First-principles data

Formula	Symmetry	Case	Theory	Remark	Result
Pt1 Si2 Zr1	Cmcm, orthorhombic	-	HISS	-	density of states within about 0.2 eV of the Fermi energy 0.144 states/eV per atom
orthorhombic silver aluminium oxide	-	substitutional Co on the Ag site, 1 in 8	r²SCAN	doubtful: the moment doesn't fit the electron count, so bands are partly filled on this k-mesh	net spin magnetization integrated over the cell 2.962 μB; largest atomic spin magnetic moment 2.549 μB
Cu1 Ga1 U1	P63/mmc, hexagonal	-	GGA-PBEsol	-	total magnetic moment per atom 0.84 μB per atom
As3 Ga1 In6 Sb4	Cm, monoclinic	-	PET-MAD-S 1.6+D3(BJ) (machine-learned potential)	-	G_VRH 23.59 GPa; isotropic Young's modulus in the Voigt–Reuss–Hill (VRH) scheme 61.07 GPa; ν_VRH 0.294; Vickers hardness (empirical model) 3.562 GPa; longitudinal acoustic velocity (polycrystalline average) 3.766 km/s; speed of sound (shear waves, polycrystal) 2.033 km/s
Zr2AuAg	P4mm	(110) surface, 4.9 Å film	BEEF-vdW	-	density of states within about 0.2 eV of the Fermi energy 1.211 states/eV per atom
ordered Mg0.625Zn0.375O	R-3m, rhombohedral	substitutional Al on the Mg site (site 1 of 3), 20% Al	r²SCAN	-	length of lattice vector a 3.025 angstrom; c lattice constant 59.53 angstrom; average bond length at the dopant site (6 nearest neighbors) 2.029 angstrom; relative change in volume per atom 3.925 %
Cs1 Cu1 F3	I4/mcm, tetragonal	neutral vacant F site (6-fold site), 30-atom cell, from the pure elements	PET-MAD-S 1.6 (machine-learned potential)	-	E_f 3.27 eV
Ag1 Bi1 Cr2 O8	I-4, tetragonal	substitutional vanadium on the Cr site (site 1 of 2), 1 in 8	r²SCAN	doubtful	ΔE_sub -0.88 eV
Ca2 Mg1 S3	P-3m1, trigonal	substitutional Sb on the Mg site, 1 in 4	DD-r2SCANH	-	calculated width of the largest electronic gap close to EF 1.574 eV; calculated energy gap between occupied and unoccupied states 0.630 eV; net spin magnetization integrated over the cell 1 μB; largest atomic spin magnetic moment 0.443 μB
GaTaO4 (gallium orthotantalate)	Pnc2, orthorhombic	neutral O interstitial, 24-atom cell, from the pure elements	r²SCAN	-	E_f 1.85 eV
Co1 Cu2 Sc3	Cmmm, orthorhombic	neutral vacant Sc site (8-fold site), 24-atom cell	HISS	-	density of states within about 0.4 eV of the Fermi energy 0.574 states/eV per atom; spin polarization P close to the Fermi level -0.04 %; net spin magnetization integrated over the cell 0.834 μB; largest atomic spin magnetic moment 1.678 μB
HfSeTe	P-3m1	sheet, 5 layers	vdW-DF2	doubtful	WF 4.97 eV
α-tin(II) oxide	-	substitutional Sb on the Sn site, 6.25% Sb	r2SCAN+D3(BJ)	-	density of states within about 0.4 eV of the Fermi energy 0.073 states/eV per atom
Nb2VN3	R32	neutral V vacancy, 24-atom cell	r²SCAN	-	mean radial displacement of the defect's first coordination shell (positive outward) 0.131 angstrom; maximum displacement of a host atom from its unrelaxed position 0.132 angstrom
Be1 Cd3 S2 Te2 (11-20)	R3m, rhombohedral	8.4 Å film	GGA-PBEsol	-	ionization potential 5.60 eV
CaLaZnIn	F-43m	Cd substituting for In, 1 in 8	r²SCAN	-	length of lattice vector a 7.641 angstrom; average bond length at the dopant site (8 nearest neighbors) 3.299 angstrom; relative change in volume per atom -0.203 %